Relaxed structures from a DFT study of Li on Sc's site in ScAl7N8 (Cm)

They can include metastable forms and reference structures, such as a clean host or a free molecule. Learned potentials proposed many of the starting structures, and made any amorphous part.

A periodic cell (Al28LiN32Sc3, charge -2), relaxed in r2SCAN:
64
Lattice="-5.0116 6.3218 5.4805 5.0116 6.3218 -5.4805 -5.0257 6.3218 -5.484" pbc="T T T"
Al 0.011 11.065 -8.268
N -0.63 9.488 -7.418
Al -2.516 9.488 -7.331
Al -2.441 12.643 -7.313
N -0.529 12.643 -7.29
Al -2.516 15.798 -7.33
Li -4.978 6.323 -5.48
Al -0.026 6.322 -5.46
N 1.913 6.322 -5.469
Al -5 9.419 -5.45
N -3.035 9.493 -5.472
Sc -0.004 9.476 -5.476
N 2.069 9.474 -5.484
N -2.948 12.642 -5.48
N -3.036 15.794 -5.472
Al -5 15.868 -5.45
Al -2.523 7.853 -4.564
Al 2.614 7.874 -4.565
N -0.611 7.82 -4.49
N -5.584 7.958 -4.514
N -5.597 10.965 -4.506
Al -2.463 11.073 -4.528
N -0.578 11.15 -4.481
Al -2.464 14.213 -4.529
N -5.598 14.322 -4.506
N -5.585 17.328 -4.513
Al -5.001 7.9 -2.787
N -3.083 4.728 -2.721
Al 0.028 4.756 -2.745
N 1.939 4.762 -2.734
N -3.083 7.914 -2.721
Al 0.029 7.888 -2.745
N 1.939 7.881 -2.733
Al -4.993 11.045 -2.736
N -3.082 11.051 -2.72
Al 0.02 11.119 -2.68
Al -4.993 14.241 -2.736
N -3.083 14.237 -2.72
N -0.628 6.322 -1.94
N -5.642 9.477 -1.937
N -0.616 12.643 -1.899
Al -2.438 3.164 -1.83
N -0.522 3.169 -1.828
Al -2.516 6.321 -1.849
Al -2.439 9.48 -1.829
N -0.523 9.474 -1.828
Al -7.505 12.643 -1.796
N -5.56 12.643 -1.846
Al -2.454 12.644 -1.8
Al -4.985 6.321 0.038
N -3.025 6.321 0.021
Sc -0.001 6.322 -0.002
Sc -5.02 9.487 0.006
N -2.944 9.491 -0.003
N -7.933 12.643 -0.013
Al -2.455 4.714 0.948
Al -2.456 7.929 0.948
Al -7.534 11.112 0.917
Al -2.397 11.091 0.915
N -5.591 7.813 1
N -5.623 11.146 0.99
N -3.074 4.745 2.751
Al -4.993 7.846 2.801
N -3.074 7.897 2.75

A periodic cell (Al28LiN32Sc3, atomic moments summing to 1.4 μB), relaxed in r2SCAN with forces of up to 0.24 eV/Å left:
64
Lattice="-5.0116 6.3218 5.4805 5.0116 6.3218 -5.4805 -5.0257 6.3218 -5.484" pbc="T T T"
Al 0.047 11.108 -8.191
N -0.638 9.519 -7.461
Al -2.528 9.498 -7.334
Al -2.449 12.654 -7.308
N -0.531 12.663 -7.278
Al 0.013 6.323 -5.468
N 1.935 6.332 -5.468
Li 4.945 6.377 -5.512
Al -4.991 9.423 -5.451
N -3.034 9.496 -5.475
Sc -0.018 9.471 -5.497
N 2.062 9.462 -5.479
N -2.962 12.645 -5.483
Al -4.96 15.819 -5.518
N -3.027 15.791 -5.473
Al 2.613 7.882 -4.552
N -0.644 7.796 -4.51
N -5.556 7.931 -4.498
Al -2.535 7.92 -4.518
N -5.599 10.952 -4.5
Al -2.465 11.082 -4.535
N -0.579 11.136 -4.497
Al -2.464 14.196 -4.524
N -5.602 14.362 -4.509
N -5.599 17.285 -4.489
Al -4.991 7.912 -2.756
Al 0.024 7.874 -2.755
N -3.075 4.729 -2.712
Al 0.021 4.759 -2.733
N 1.938 4.769 -2.738
N -3.082 7.925 -2.704
N 1.937 7.885 -2.742
Al -4.988 11.041 -2.736
N -3.078 11.06 -2.721
Al 0.032 11.087 -2.716
N -3.077 14.225 -2.715
Al -4.985 14.254 -2.744
N -0.623 6.321 -1.935
Al -7.516 9.472 -1.86
N -5.635 9.481 -1.93
Al -7.496 12.638 -1.88
N -0.591 12.61 -1.895
Al -2.432 3.149 -1.817
N -0.518 3.162 -1.824
Al -2.504 6.331 -1.839
Al -2.438 9.494 -1.825
N -0.522 9.47 -1.848
Al -2.46 12.636 -1.806
N -5.573 12.655 -1.834
Al -4.977 6.317 0.049
N -3.017 6.325 0.021
Sc -0.01 6.321 0.004
Sc -5.027 9.471 0.006
N -2.941 9.508 0.004
N -7.913 12.631 -0.004
Al -2.456 4.708 0.935
Al -2.465 7.935 0.942
Al -2.485 11.101 0.92
N -5.592 7.801 1.022
Al -7.507 11.036 0.964
N -5.627 11.161 0.979
N -3.069 4.739 2.743
Al -4.979 7.856 2.805
N -3.07 7.9 2.752

A periodic cell (Al28LiN32Sc3, charge +2), relaxed in r2SCAN with forces of up to 0.41 eV/Å left:
64
Lattice="-5.0116 6.3218 5.4805 5.0116 6.3218 -5.4805 -5.0257 6.3218 -5.484" pbc="T T T"
N -0.907 11.995 -9.614
N -0.903 13.294 -9.614
Al 0.068 11.168 -8.065
N -0.607 9.55 -7.495
Al -2.477 9.487 -7.395
Al -2.45 12.645 -7.23
N -0.513 12.646 -7.081
Al -4.817 9.727 -5.687
Al -4.816 15.572 -5.688
N 2.104 9.421 -5.479
N -2.999 9.483 -5.505
Sc -0.01 9.499 -5.505
N -2.996 15.805 -5.507
N -3.021 12.645 -5.441
Al 2.349 7.793 -4.6
Al -2.479 7.855 -4.568
N -0.594 7.827 -4.528
N -5.583 10.866 -4.525
Al -2.438 11.097 -4.512
N -0.562 11.139 -4.458
Al -2.438 14.193 -4.512
N -5.583 14.432 -4.526
Al 0.023 4.788 -2.784
Al 0.022 7.858 -2.784
Al -4.955 11.02 -2.759
Al -4.956 14.272 -2.759
N -3.08 4.746 -2.738
N 1.947 4.786 -2.732
N -3.079 7.9 -2.737
N 1.945 7.859 -2.732
N -3.064 11.043 -2.734
Al 0.037 11.119 -2.689
N -3.064 14.248 -2.735
Al -4.941 7.799 -2.585
N -5.619 9.417 -2.02
N -0.513 3.183 -1.866
N -0.596 6.322 -1.921
Al -7.488 9.48 -1.917
N -0.514 9.463 -1.867
Al -7.485 12.644 -1.855
N -5.575 12.645 -1.942
N -0.623 12.645 -1.878
Al -2.436 3.147 -1.842
Al -2.474 6.322 -1.838
Al -2.437 9.499 -1.842
Al -2.482 12.645 -1.837
Li -9.774 12.684 -0.273
Al -5.128 12.645 -0.073
N -3.237 12.646 -0.083
N -2.949 6.324 0.04
Sc -5.025 9.471 -0.028
N -2.91 9.547 0.001
N -7.92 12.644 -0.031
Sc -0.075 6.325 0.052
Al -4.918 6.323 0.154
Al -2.45 4.678 0.95
Al -2.451 7.97 0.95
Al -7.493 11.112 0.911
Al -2.664 11.176 0.88
N -5.573 7.83 1.021
N -5.605 11.141 0.953
N -3.064 4.737 2.736
N -3.064 7.908 2.737
Al -4.975 7.849 2.789

A periodic cell (Al28LiN32Sc3, charge +2, atomic moments summing to 1.3 μB), relaxed in r2SCAN with forces of up to 0.37 eV/Å left:
64
Lattice="-5.0116 6.3218 5.4805 5.0116 6.3218 -5.4805 -5.0257 6.3218 -5.484" pbc="T T T"
N -0.787 11.99 -9.725
N -0.786 13.289 -9.725
Al 0.059 11.156 -8.065
N -0.618 9.548 -7.5
Al -2.492 9.487 -7.386
Al -2.463 12.646 -7.242
N -0.529 12.646 -7.114
Al -4.833 9.697 -5.673
Al -4.834 15.597 -5.672
N 2.11 9.413 -5.465
N -3.007 9.483 -5.497
Sc -0.009 9.496 -5.509
N -3.007 15.809 -5.498
N -3.015 12.646 -5.443
Al 2.331 7.803 -4.551
Al -2.48 7.856 -4.568
N -0.586 7.835 -4.52
N -5.586 10.869 -4.527
Al -2.443 11.096 -4.512
N -0.565 11.136 -4.471
Al -2.443 14.197 -4.512
N -5.586 14.425 -4.526
Al 0.011 4.781 -2.768
Al 0.011 7.868 -2.768
Al -4.958 11.023 -2.761
Al -4.959 14.268 -2.761
N -3.093 4.741 -2.732
N 1.922 4.782 -2.713
N -3.093 7.907 -2.733
N 1.923 7.866 -2.714
N -3.069 11.047 -2.729
Al 0.034 11.122 -2.696
N -3.069 14.245 -2.729
Al -4.952 7.812 -2.584
N -5.631 9.42 -2.022
N -0.523 3.177 -1.858
N -0.611 6.324 -1.919
Al -7.505 9.482 -1.906
N -0.524 9.472 -1.858
Al -7.474 12.646 -1.856
N -5.563 12.645 -1.936
N -0.622 12.646 -1.897
Al -2.437 3.139 -1.835
Al -2.485 6.324 -1.838
Al -2.438 9.51 -1.836
Al -2.474 12.646 -1.826
Li -9.733 12.649 -0.304
Al -5.132 12.646 -0.062
N -2.965 6.324 0.036
Sc -0.067 6.325 0.049
Sc -5.022 9.474 -0.03
N -2.903 9.556 0.015
N -7.877 12.646 -0.036
N -3.212 12.645 -0.048
Al -4.934 6.324 0.139
Al -7.492 11.114 0.912
Al -2.679 11.166 0.929
Al -2.453 4.684 0.952
N -5.577 7.835 1.009
Al -2.453 7.965 0.953
N -5.598 11.135 0.96
N -3.064 4.739 2.737
N -3.065 7.909 2.737
Al -4.978 7.848 2.784

A periodic cell (Al28LiN32Sc3, charge +4), relaxed in r2SCAN with forces of up to 0.48 eV/Å left:
64
Lattice="-5.0116 6.3218 5.4805 5.0116 6.3218 -5.4805 -5.0257 6.3218 -5.484" pbc="T T T"
Al 0.02 11.081 -8.277
N -0.63 9.514 -7.467
Al -2.467 9.515 -7.364
Al -2.447 12.627 -7.266
Al -2.502 15.741 -7.283
N -0.521 12.602 -7.221
Al -4.791 9.697 -5.654
Sc -0.091 9.604 -5.551
N -2.618 6.329 -5.477
N 2.009 9.427 -5.464
N -2.947 9.49 -5.461
Al -0.26 6.266 -5.423
N -2.967 12.639 -5.44
Sc -5.043 12.661 -5.431
N -3.021 15.798 -5.446
Al -4.983 15.887 -5.407
Al 1.796 7.839 -4.518
Al -2.376 7.899 -4.523
N -0.405 7.894 -4.452
N -5.601 10.853 -4.541
Al -2.452 11.129 -4.468
Al -2.477 14.205 -4.51
N -5.606 14.363 -4.515
N -5.595 17.419 -4.537
N -0.577 11.22 -4.368
Al 0.187 10.79 -2.808
Al -5.009 10.911 -2.805
Al -5.004 14.323 -2.79
N -3.092 4.719 -2.702
Al 0.073 4.844 -2.738
N 1.959 4.77 -2.714
N -3.04 7.894 -2.737
N 1.908 7.863 -2.667
N -3.112 11.016 -2.71
N -3.081 14.236 -2.7
Al -0.003 7.88 -2.601
Al -4.848 7.822 -2.428
N -5.646 9.379 -1.997
N -0.519 3.255 -1.853
N -0.63 6.327 -1.879
N -5.406 12.61 -1.914
Al -2.473 3.169 -1.814
Al -2.492 6.268 -1.814
Al -2.44 9.507 -1.784
N -0.536 9.492 -1.763
Al -7.379 12.641 -1.839
Al -3.264 12.618 -1.787
N -0.756 13.232 -1.245
N -0.619 1.182 -0.286
N -3 6.294 0.049
Sc -5.035 9.504 -0.011
N -2.973 9.481 0.013
N -3.265 12.572 0.046
Al -4.934 6.331 0.11
Li -9.463 12.257 0.109
Al -2.449 4.668 0.927
Al -2.445 7.925 0.918
Al -2.436 11.095 0.928
N -5.588 7.815 1.042
Al -7.458 11.031 0.996
N -5.609 11.082 1.048
Al -4.841 8.186 2.627
N -3.015 4.736 2.788
N -3.04 7.879 2.774

A periodic cell (Al28LiN32Sc3, charge -1, atomic moments summing to 0.7 μB), relaxed in r2SCAN with forces of up to 0.15 eV/Å left:
64
Lattice="-5.0116 6.3218 5.4805 5.0116 6.3218 -5.4805 -5.0257 6.3218 -5.484" pbc="T T T"
Al 0.014 11.066 -8.252
N -0.629 9.491 -7.418
Al -2.515 9.499 -7.335
Al -2.446 12.643 -7.317
N -0.533 12.643 -7.292
Al -2.514 15.787 -7.335
N -2.889 6.321 -5.483
Al 0.026 6.321 -5.456
N 1.949 6.322 -5.472
Li 4.919 6.322 -5.48
Al -4.998 9.439 -5.458
N -3.038 9.502 -5.477
Sc -0.01 9.475 -5.478
N 2.07 9.465 -5.477
N -2.954 12.643 -5.486
Al -4.998 15.848 -5.458
N -3.038 15.784 -5.477
Al 2.627 7.877 -4.564
N -0.638 7.797 -4.502
Al -2.536 7.917 -4.526
N -5.55 7.958 -4.517
N -5.601 10.964 -4.499
Al -2.465 11.084 -4.531
N -0.58 11.149 -4.484
Al -2.465 14.203 -4.531
N -5.601 14.323 -4.499
N -5.55 17.328 -4.518
N 1.939 4.763 -2.75
Al -4.997 7.898 -2.771
N -3.085 4.726 -2.706
Al 0.022 4.762 -2.747
N -3.084 7.917 -2.706
Al 0.022 7.881 -2.747
N 1.939 7.88 -2.75
Al -4.992 11.041 -2.735
N -3.078 11.058 -2.716
Al 0.023 11.106 -2.692
Al -4.993 14.246 -2.734
N -3.079 14.229 -2.717
N -0.629 6.321 -1.942
N -5.64 9.474 -1.937
Al -7.506 12.643 -1.861
N -0.583 12.643 -1.898
Al -2.437 3.157 -1.821
N -0.522 3.172 -1.833
Al -2.514 6.321 -1.835
Al -2.436 9.486 -1.821
N -0.521 9.471 -1.833
N -5.572 12.643 -1.819
Al -2.438 12.644 -1.81
Al -4.988 6.322 0.036
N -3.027 6.322 0.026
Sc -0.006 6.321 -0.001
Sc -5.021 9.489 0.003
N -2.941 9.5 0.003
Al -2.458 4.712 0.943
Al -2.458 7.931 0.944
Al -2.385 11.088 0.916
N -5.592 7.816 0.997
Al -7.548 11.048 0.955
N -5.649 11.168 0.978
N -3.072 4.737 2.751
Al -4.989 7.859 2.789
N -3.072 7.905 2.751

A periodic cell (Al28LiN32Sc3, charge +1, atomic moments summing to 0.6 μB), relaxed in r2SCAN with forces of up to 0.28 eV/Å left:
64
Lattice="-5.0116 6.3218 5.4805 5.0116 6.3218 -5.4805 -5.0257 6.3218 -5.484" pbc="T T T"
N -0.819 11.934 -9.686
N -0.82 13.357 -9.684
Al 0.045 11.189 -8.116
N -0.613 9.555 -7.497
Al -2.491 9.495 -7.382
Al -2.446 12.646 -7.258
N -0.524 12.646 -7.086
Al -4.857 9.667 -5.66
Al -4.857 15.625 -5.66
N 2.127 9.407 -5.462
N -3.018 9.482 -5.494
Sc 0.013 9.489 -5.512
N -3.018 15.809 -5.494
N -3.007 12.646 -5.448
Al 2.431 7.764 -4.566
Al -2.49 7.855 -4.565
N -0.604 7.834 -4.521
N -5.585 10.874 -4.524
Al -2.444 11.092 -4.518
N -0.564 11.129 -4.47
Al -2.444 14.2 -4.517
N -5.584 14.418 -4.525
Al 0.024 4.78 -2.777
Al 0.024 7.868 -2.777
Al -4.967 11.02 -2.755
Al -4.966 14.272 -2.755
N -3.083 4.737 -2.729
N 1.925 4.777 -2.719
N -3.083 7.911 -2.729
N 1.924 7.871 -2.718
N -3.075 11.045 -2.734
Al 0.032 11.12 -2.696
N -3.074 14.247 -2.734
Al -4.967 7.781 -2.635
N -5.626 9.415 -2.016
N -0.527 3.173 -1.864
N -0.615 6.324 -1.93
Al -7.503 9.476 -1.902
N -0.527 9.475 -1.864
N -5.572 12.646 -1.935
N -0.623 12.646 -1.906
Al -2.441 3.147 -1.836
Al -2.495 6.324 -1.837
Al -2.441 9.502 -1.836
Al -7.486 12.646 -1.847
Al -2.478 12.646 -1.83
Li -9.796 12.643 -0.251
Al -5.121 12.646 -0.054
N -3.23 12.646 -0.074
N -2.959 6.324 0.046
Sc -0.055 6.324 0.031
Sc -4.999 9.482 -0.031
N -2.885 9.563 0.019
N -7.902 12.646 -0.033
Al -4.932 6.324 0.142
Al -7.502 11.115 0.916
Al -2.58 11.205 0.914
Al -2.451 4.681 0.952
N -5.575 7.841 1.011
Al -2.451 7.968 0.952
N -5.616 11.136 0.96
N -3.067 4.739 2.739
N -3.066 7.91 2.739
Al -4.979 7.85 2.784

A periodic cell (Al28LiN32Sc3, charge +3, atomic moments summing to 0.6 μB), relaxed in r2SCAN with forces of up to 0.34 eV/Å left:
64
Lattice="-5.0116 6.3218 5.4805 5.0116 6.3218 -5.4805 -5.0257 6.3218 -5.484" pbc="T T T"
Al 0.016 11.055 -8.276
Al -2.482 9.503 -7.351
N -0.629 9.492 -7.448
Al -2.44 12.615 -7.281
Al -2.488 15.744 -7.293
N -0.52 12.599 -7.23
Al -4.87 9.621 -5.641
N 2.067 9.439 -5.485
N -3.001 9.487 -5.47
Sc -0.039 9.526 -5.535
Sc -5.03 12.646 -5.459
N -2.952 12.629 -5.456
N -3.006 15.776 -5.458
Al -0.154 6.298 -5.438
Al -4.972 15.851 -5.414
Al 2.182 7.822 -4.571
Al -2.442 7.874 -4.561
N -0.531 7.869 -4.483
N -5.582 10.869 -4.522
Al -2.459 11.093 -4.498
Al -2.466 14.189 -4.515
N -5.602 14.327 -4.507
N -5.6 17.35 -4.533
N -0.572 11.172 -4.389
Al 0.07 4.846 -2.782
Al 0.19 10.771 -2.814
Al -4.99 10.959 -2.773
Al -5.011 14.275 -2.768
N -3.097 4.732 -2.725
N 1.964 4.764 -2.731
N -3.055 7.895 -2.741
Al 0.029 7.865 -2.701
N 1.962 7.86 -2.726
N -3.072 11.028 -2.705
N -3.075 14.24 -2.704
Al -4.847 7.834 -2.408
N -5.627 9.4 -1.975
Al -2.448 3.197 -1.857
N -0.516 3.307 -1.896
N -0.611 6.339 -1.915
N -5.461 12.61 -1.883
Al -2.479 6.277 -1.837
Al -2.429 9.483 -1.792
N -0.517 9.455 -1.783
Al -7.427 12.641 -1.813
Al -3.044 12.632 -1.775
N -0.797 13.467 -1.09
N -0.81 1.419 -0.052
N -3.002 6.287 0.032
Sc -5.052 9.491 0.036
N -2.981 9.461 0.001
N -7.829 12.646 -0.014
N -3.23 12.569 0.049
Al -4.94 6.31 0.116
Li -9.657 12.368 0.169
Al -2.425 4.687 0.929
Al -2.45 7.91 0.93
Al -7.5 11.071 0.945
Al -2.426 11.054 0.924
N -5.634 11.131 0.999
N -5.584 7.782 1.081
Al -4.887 8.113 2.726
N -3.017 4.723 2.772
N -3.054 7.878 2.77

A periodic cell (Al28LiN32Sc3, charge +4), relaxed in r2SCAN with forces of up to 0.31 eV/Å left:
64
Lattice="-5.0116 6.3218 5.4805 5.0116 6.3218 -5.4805 -5.0257 6.3218 -5.484" pbc="T T T"
Al 0.01 11.073 -8.287
N -0.638 9.516 -7.497
Al -2.475 9.516 -7.371
Al -2.456 12.63 -7.289
N -0.525 12.608 -7.253
Al -2.507 15.742 -7.308
Al -4.819 9.64 -5.639
Sc -0.104 9.619 -5.571
N -2.561 6.333 -5.484
N 1.984 9.441 -5.484
N -2.941 9.499 -5.475
N -2.967 12.641 -5.465
Sc -5.042 12.654 -5.451
N -3.018 15.793 -5.469
Al -4.977 15.892 -5.44
Li -4.378 6.109 -5.022
N -5.604 10.862 -4.562
N -5.608 17.419 -4.573
Al -2.358 7.925 -4.541
N -0.396 7.905 -4.466
Al 1.73 7.854 -4.536
Al -2.464 11.135 -4.483
Al -2.481 14.199 -4.525
N -5.607 14.365 -4.545
N -0.586 11.228 -4.377
N -3.05 7.89 -2.765
Al 0.181 10.803 -2.814
Al -5.017 10.927 -2.826
Al -5.007 14.319 -2.818
N -3.102 4.717 -2.739
Al 0.068 4.831 -2.75
N 1.954 4.765 -2.729
N 1.896 7.864 -2.686
N -3.117 11.021 -2.72
N -3.09 14.234 -2.719
Al -0.012 7.878 -2.608
Al -4.856 7.839 -2.444
N -5.653 9.39 -2.02
N -0.526 3.234 -1.86
N -0.638 6.318 -1.903
Al -7.403 12.638 -1.86
N -5.42 12.617 -1.932
Al -2.477 3.155 -1.827
Al -2.498 6.263 -1.839
Al -2.447 9.51 -1.802
N -0.545 9.493 -1.785
Al -3.263 12.627 -1.794
N -0.92 13.142 -0.523
N -0.51 1.404 0.04
N -3.011 6.295 0.022
Sc -5.04 9.502 -0.036
N -2.982 9.475 -0.006
Al -5.351 12.594 0.032
N -3.274 12.578 0.039
Al -4.94 6.335 0.099
Al -2.452 4.671 0.906
Al -2.442 7.919 0.895
Al -2.466 11.084 0.912
N -5.593 7.817 1.026
Al -7.437 11.006 0.969
N -5.591 11.072 1.031
Al -4.833 8.217 2.594
N -3.02 4.734 2.767
N -3.046 7.879 2.758

A periodic cell (Al28LiN32Sc3, charge +3, atomic moments summing to 0.6 μB), relaxed in r2SCAN with forces of up to 0.13 eV/Å left:
64
Lattice="-5.0116 6.3218 5.4805 5.0116 6.3218 -5.4805 -5.0257 6.3218 -5.484" pbc="T T T"
Al 0.006 11.065 -8.277
N -0.648 9.503 -7.458
Al -2.495 9.516 -7.364
Al -2.454 12.628 -7.276
Al -2.506 15.749 -7.283
N -0.53 12.605 -7.226
Al -4.869 9.617 -5.644
N -2.662 6.327 -5.48
N 2.008 9.442 -5.472
N -2.976 9.497 -5.466
Sc -0.091 9.601 -5.545
N -2.972 12.64 -5.451
Al -0.256 6.279 -5.434
Sc -5.049 12.639 -5.449
N -3.025 15.788 -5.45
Al -4.993 15.863 -5.407
Al 1.855 7.844 -4.539
Al -2.401 7.901 -4.542
N -0.43 7.897 -4.465
N -5.609 10.857 -4.533
Al -2.476 11.117 -4.483
Al -2.48 14.198 -4.507
N -5.618 14.331 -4.518
N -5.602 17.36 -4.527
N -0.594 11.216 -4.36
Al 0.064 4.851 -2.764
Al 0.167 10.817 -2.785
Al -5.016 10.924 -2.797
Al -5.016 14.313 -2.792
N -3.108 4.727 -2.713
N 1.955 4.78 -2.727
N -3.059 7.898 -2.747
N 1.91 7.871 -2.682
N -3.114 11.02 -2.71
N -3.092 14.245 -2.702
Al -0.006 7.887 -2.628
Al -4.869 7.827 -2.452
N -5.648 9.385 -1.983
N -0.531 3.316 -1.887
N -0.639 6.342 -1.902
N -5.421 12.614 -1.907
Al -2.459 3.182 -1.826
Al -2.502 6.275 -1.826
Al -2.45 9.5 -1.787
N -0.543 9.487 -1.771
Al -3.225 12.629 -1.788
Al -7.408 12.653 -1.833
N -0.479 1.365 -0.08
N -3.019 6.294 0.04
Sc -5.042 9.486 0.019
N -2.98 9.477 0.006
N -3.255 12.578 0.04
Al -4.953 6.334 0.12
Li -9.549 12.304 0.183
Al -2.454 4.678 0.928
Al -2.462 7.922 0.927
Al -2.43 11.091 0.918
Al -7.473 11.041 0.978
N -5.619 11.098 1.02
N -5.598 7.804 1.072
Al -4.909 8.127 2.721
N -3.027 4.739 2.786
N -3.062 7.886 2.77
N -5.545 7.09 4.373

A periodic cell (Al56LiN64Sc7, charge -2), relaxed in r2SCAN:
128
Lattice="-10.0372 -6.3218 -0.0035 10.0372 -6.3218 0.0035 0.0141 -6.3218 10.9645" pbc="T T T"
Al 0.022 -9.547 0.034
N 1.986 -9.477 0.012
Sc 5.011 -9.473 0.004
Li -9.98 -6.321 0
Al -5.038 -6.322 0.024
N -3.046 -6.322 0.015
N 2.055 -6.322 0.001
Al 5.045 -6.321 0.03
N 6.953 -6.322 0.016
N 1.985 -3.167 0.011
Sc 5.011 -3.17 0.004
Al 0.021 -3.097 0.034
Al -2.391 -11.088 0.913
Al 2.509 -11.111 0.92
Al -7.528 -7.855 0.917
Al -2.468 -7.925 0.939
Al 2.541 -7.896 0.943
Al 7.646 -7.877 0.917
Al -2.468 -4.719 0.94
Al 2.54 -4.747 0.944
N -0.558 -11.006 0.967
N -0.583 -8 0.979
N -5.603 -7.824 0.991
N 4.418 -7.805 0.994
N -5.603 -4.819 0.991
N 4.418 -4.838 0.994
N -0.583 -4.644 0.981
N -0.557 -1.637 0.967
N -3.072 -11.084 2.745
Al 0.03 -11.07 2.688
Al -4.99 -7.888 2.741
Al 0.024 -7.931 2.74
Al 5.061 -7.88 2.739
N 6.965 -7.882 2.748
Al -4.99 -4.756 2.741
Al 5.061 -4.763 2.739
Al 0.024 -4.713 2.741
Al 0.03 -1.574 2.688
N 1.948 -11.05 2.762
N -8.089 -7.916 2.758
N -3.077 -7.89 2.758
N 1.934 -7.917 2.76
N -3.078 -4.754 2.759
N 1.934 -4.728 2.761
N -0.618 -9.493 3.544
N -5.635 -6.322 3.547
N 4.394 -6.322 3.545
N -0.618 -3.151 3.545
Al -2.425 -12.644 3.647
Al 2.511 -12.644 3.632
Al -7.455 -9.476 3.647
Al -2.498 -9.493 3.628
Al 7.539 -9.473 3.632
Al 2.509 -6.322 3.64
N -0.514 -12.644 3.671
N -5.532 -9.488 3.662
Al 2.583 -9.489 3.651
N 4.505 -9.477 3.665
Al -2.431 -6.322 3.654
N -0.515 -6.322 3.663
N -2.949 -12.643 5.478
Al 0.039 -12.644 5.504
N 1.998 -12.644 5.497
N -7.959 -9.483 5.476
Al -4.975 -9.481 5.508
N -3.021 -9.481 5.495
Sc 0.003 -9.486 5.48
N 2.078 -9.482 5.479
Al 5.062 -9.484 5.511
N 7.016 -9.485 5.499
Sc 10.04 -9.48 5.484
Sc -5.011 -6.322 5.481
N -2.939 -6.322 5.481
Al 0.036 -6.322 5.524
N 1.994 -6.322 5.499
Sc 5.015 -6.321 5.48
Al -2.46 -14.209 6.426
Al 2.56 -14.239 6.428
Al -2.46 -11.078 6.426
Al 7.59 -11.082 6.444
Al -7.482 -11.047 6.433
Al 2.56 -11.048 6.427
Al -2.447 -7.884 6.441
Al 2.556 -7.918 6.436
N -0.579 -14.127 6.47
N -0.578 -11.16 6.47
N -5.593 -10.967 6.465
N 4.445 -10.971 6.475
N -5.592 -7.994 6.471
N 4.445 -7.998 6.468
N -0.566 -7.815 6.481
N -0.566 -4.829 6.481
Al -4.986 -14.241 8.23
N -3.074 -14.239 8.233
Al 0.034 -14.211 8.233
N 1.946 -14.209 8.235
N -8.085 -11.072 8.231
Al 0.035 -11.076 8.233
N 1.946 -11.078 8.235
N 6.97 -11.052 8.247
Al -4.986 -11.045 8.231
N -3.074 -11.048 8.234
Al 5.068 -11.049 8.239
Al -4.969 -7.916 8.235
N -3.067 -7.914 8.244
N 1.952 -7.894 8.234
Al 0.035 -7.843 8.287
Al 0.035 -4.801 8.287
N -0.628 -12.644 9.02
N -5.637 -9.478 9.024
N 4.4 -9.486 9.027
Al -2.426 -15.808 9.144
N -0.515 -15.798 9.137
Al 2.511 -15.809 9.128
N -5.533 -12.643 9.125
Al -2.514 -12.644 9.125
Al 2.58 -12.643 9.141
N 4.489 -12.643 9.141
Al -2.425 -9.479 9.144
N -0.515 -9.49 9.137
Al 2.511 -9.478 9.128
N -0.598 -6.322 9.072
Al -7.492 -12.644 9.177
Al 7.607 -12.644 9.17
N -2.94 -15.812 10.962
N -7.912 -12.644 10.958
Sc -0.004 -12.644 10.957
N -2.94 -9.475 10.962
